{"formula": "MgO₄Se", "sg": "#63", "xc": "PBEsol", "frequency of the lowest Γ-point optical mode (negative values denote imaginary frequencies) [1/cm]": 114.3, "average ε∞": 3.028, "long-wavelength refractive index n∞ averaged over polarisation directions": 1.740}
{"formula": "BiCl₃", "case": "two-dimensional structure", "xc": "r2SCAN", "frequency of the lowest Γ-point optical mode (negative values denote imaginary frequencies) [1/cm]": 37.61}
{"formula": "BiCr₂O₆Tl", "sg": "#25", "xc": "PET-OMat-S (machine-learned potential)", "frequency of the lowest Γ-point optical mode (negative values denote imaginary frequencies) [1/cm]": 53.79}
{"formula": "In₂SSe", "sg": "#187", "case": "ε_biax = +3% in the (0001) plane, all other strains zero", "xc": "PET-MAD-S 1.6+D3(BJ) (machine-learned potential)", "frequency of the lowest Γ-point optical mode (negative values denote imaginary frequencies) [1/cm]": 18.67}
{"formula": "spinel Al₂CdO₄", "sg": "#227", "xc": "PBE", "frequency of the lowest Γ-point optical mode (negative values denote imaginary frequencies) [1/cm]": 135.0}
{"formula": "hexagonal close-packed Ru", "case": "ε_biax = +2.25% in the (0001) plane, all other strains zero", "xc": "GFN1-xTB (tight binding)", "frequency of the lowest Γ-point optical mode (negative values denote imaginary frequencies) [1/cm]": 146.1}
{"formula": "AgS₂Sb", "sg": "#148", "xc": "PET-MAD-S 1.6 (machine-learned potential)", "frequency of the lowest Γ-point optical mode (negative values denote imaginary frequencies) [1/cm]": 24.90}
{"formula": "1T-HfSe₂", "case": "ε_biax = +1.5% in the (0001) plane, all other strains zero", "xc": "SevenNet-0+D3(BJ) (machine-learned potential)", "frequency of the lowest Γ-point optical mode (negative values denote imaginary frequencies) [1/cm]": 96.01}
{"formula": "CrCuS₂", "sg": "#160", "case": "+2% biaxial strain parallel to (0001)", "xc": "PET-OMat-S (machine-learned potential)", "frequency of the lowest Γ-point optical mode (negative values denote imaginary frequencies) [1/cm]": 68.07}
{"formula": "Cr3Fe3Ge2", "sg": "P-6m2", "xc": "MACE-MPA-0 (machine-learned potential)", "frequency of the lowest Γ-point optical mode (negative values denote imaginary frequencies) [1/cm]": 61.97}
{"formula": "CoNiPCl", "sg": "P3m1", "xc": "PET-OMat-S (machine-learned potential)", "frequency of the lowest Γ-point optical mode (negative values denote imaginary frequencies) [1/cm]": 53.57}
{"formula": "TiIn3N4", "sg": "Pm-3m", "xc": "SevenNet-l3i5 (machine-learned potential)", "frequency of the lowest Γ-point optical mode (negative values denote imaginary frequencies) [1/cm]": -226.7}
{"formula": "Ba₂MnO₆Ti", "sg": "#123", "xc": "MACE-MPA-0 (machine-learned potential)", "remark": "not the ground state", "frequency of the lowest Γ-point optical mode (negative values denote imaginary frequencies) [1/cm]": -210.3}
{"formula": "H₄InNa", "sg": "#166", "xc": "PET-MAD-S 1.6 (machine-learned potential)", "frequency of the lowest Γ-point optical mode (negative values denote imaginary frequencies) [1/cm]": -177.3}
{"formula": "Si₆Ta₂Zr", "sg": "#21", "xc": "MACE-MPA-0 (machine-learned potential)", "frequency of the lowest Γ-point optical mode (negative values denote imaginary frequencies) [1/cm]": 115.8}
{"formula": "AlGa₂In₃Sb₆", "sg": "#8", "xc": "MACE-MPA-0+D3(BJ) (machine-learned potential)", "frequency of the lowest Γ-point optical mode (negative values denote imaginary frequencies) [1/cm]": 33.41}